Computed values

r2SCAN+D3(BJ) gives a Br substitutional on Cl in CaCl2 (R-3m) (1 in every 32 substituted) a ΔE_sub of 0.4 eV.
DFT (LDA) gives a Ge substitutional on P in Al4PAsSb2 (R3m) (1 in every 4 substituted) a ΔE_sub of 1.5 eV.
DFT-PBEsol predicts that a Nb substitutional on Ti (site 3 of 4) in TiSiC2 (P3m1) (1 in every 12 substituted) has a ΔE_sub of 1.0 eV.
r2SCAN+rVV10 predicts that Ge substituting for Al in ThAl2 (Fd-3m) (1 in 16) has a ΔE_sub of 0.0 eV.
DFT-PBEsol gives a Ga substitutional on Zn (site 1 of 3) in Zn3Hg2S2Te3 (Cm) (1 in every 9 substituted) a ΔE_sub of 0.8 eV.
PET-MAD-S 1.6 (machine-learned potential) gives an In substitutional on Ge (site 4 of 4) in Pt2GeSi (Pm) (1 in every 8 substituted) a ΔE_sub of -0.3 eV.
r2SCAN+rVV10 predicts that P substituting for C in CaC2-II (C2/c) (1 in 16) (remark: doubtful: it includes the strain energy of another functional's geometry) has a ΔE_sub of 1.2 eV.
DFT-PBEsol predicts that Bi substituting for Se (site 2 of 3) in Cd4SSe3 (P3m1) (1 in 12) has a ΔE_sub of 2.4 eV.
MACE-MPA-0 (machine-learned potential) gives Ga substituting for Sn in SnGeSe4 (P-3m1) (1 in 4) (remark: doubtful: it includes the strain energy of another functional's geometry) a ΔE_sub of 0.3 eV.
DFT-r2SCAN predicts that Si substituting for Ge in Li2GeO3 (Cmc21) (1 in 6) has a ΔE_sub of -3.6 eV.
DFT-PBEsol gives a N substitutional on O (site 1 of 8) in Al3InZn2O8 (P1) (1 in every 16 substituted) a ΔE_sub of 5.0 eV.
DFT-PBEsol gives a Zn substitutional on In in zinc-blende InAs (1 in every 16 substituted) (remark: doubtful: it includes the strain energy of another functional's geometry) a ΔE_sub of 0.4 eV.
SevenNet-l3i5 (machine-learned potential) predicts that a Sb substitutional on Ge in rutile GeO2 (-2% biaxial strain in the (001) plane, 1/8 doping) has a ΔE_sub of 1.9 eV.
MS2 predicts that an O substitutional on N (next to 1 Ge and 2 Si) in GeSi5N8 (I-4) (1 in every 16 substituted) (remark: doubtful: it includes the strain energy of another functional's geometry) has a ΔE_sub of 0.0 eV.
DFT-PBEsol gives a Fe substitutional on Mo in a sheet of MoS2 (1 in every 12 substituted) a ΔE_sub of 3.1 eV.
MACE-MPA-0+D3(BJ) (machine-learned potential) predicts that a Ge substitutional on Sb (3-fold site) in Sb2S3 (C2/m) (1 in every 12 substituted) has a ΔE_sub of 0.2 eV.